Calculated properties

HSE06 on r2SCAN geometries run on amorphous InGaZnO4, In atom (bonded to 6 O at 2.06 to 2.41 Å), defect-free, quenched sample 3 (remark: such values missed their lab check, which had only other elements; a learned potential made the glass; the sign means little, as η is near 1) finished: ¹¹⁵In nuclear quadrupole coupling constant (C_Q) = -301 MHz